Simulation summary

When interstitial C near the interface of Si4O5N2 on Si(001) (0.7 Å into the Si from interface 2, bonded to 1 H + 3 Si at charge +2, bonded to 3 Si at charge -2) is calculated with HISS (remark: one site in one model; one charge is only metastable; includes a wider rearrangement of the stack; its rebonding leaves an atom further out short of a bond; not converged with the cell's size; the same calculation in HSE06 missed its lab check), the -1/-2 trap level above the silicon valence band edge is 1.87 eV.
We ran HISS on a silicon vacancy close to the Si(111)/SiO2 interface (4.7 Å on the Si side of interface 2, site bonded to 4 Si atoms) (remark: one site in one model; one charge is only metastable; the same calculation in HSE06 missed its lab check) and found that its -1/-2 trap level above the silicon valence band edge is 1.68 eV.
We ran HSE06 on an O vacancy near the interface of HfO2/SiO2 on Si(001) (3.6 Å into the amorphous HfO2 from interface 3, the second interface of SiO2 with HfO2, at a site bonded to 3 Hf) (remark: one site in one model; a metastable level; this method missed its lab check) and found that its +1/0 trap level above the silicon valence band edge is 0.52 eV, its depth of the (+1/0) transition level below the Si conduction band edge is 0.61 eV, its E(+1/0) − E_V, with E_V of amorphous HfO2 is 3.74 eV, its thermodynamic transition level (+1/0), energy below the conduction band minimum of amorphous HfO2 is 1.81 eV, its E(+1/0) − E_V, with E_V of amorphous SiO2 is 4.38 eV and its thermodynamic transition level (+1/0), energy below the conduction band minimum of amorphous SiO2 is 3.10 eV.
When near-interface H interstitial in Si2N2O/Si(001) (2.7 Å on the Si side of interface 1, coordinated by 1 N at charge +1 and by 1 Si at charge -1) is calculated with HSE06 (remark: one site in one model; one charge is only metastable; its depth differs with its charge; this method missed its lab check), the +1/0 trap level above the silicon valence band edge is 1.32 eV, the depth of the (+1/0) transition level below the Si conduction band edge is -0.20 eV, the E(+1/0) − E_V, with E_V of amorphous Si2N2O is 2.82 eV and the thermodynamic transition level (+1/0), energy below the conduction band minimum of amorphous Si2N2O is 2.19 eV.
We ran TASK on near-interface N_Si in the HfO2/Si(001) system (distance from interface 1 1.8 Å, within Si, upper (001) face adjoining HfO2) (remark: one site in one model; one charge is only metastable; includes a wider rearrangement of the stack; its rebonding leaves an atom further out short of a bond; the same calculation in HSE06 missed its lab check) and found that its -1/-2 trap level above the silicon valence band edge is 2.83 eV.